[HSE06] SrZnS2O8 in P-3m1: formation energy from the elements = -1.89 eV/atom
[M06-SX] hafnium monosulfide in I4_1md: calculated energy gap = 0.42 eV
[LMBJ] MgBeZn2S4 in R3m: electron effective mass m* = 0.31 m₀
[r2SCAN] chalcopyrite zinc germanium arsenide: formation energy from the elements = -0.23 eV/atom; vs experimental value: formation enthalpy -73.2 kJ/mol, or -0.19 eV/atom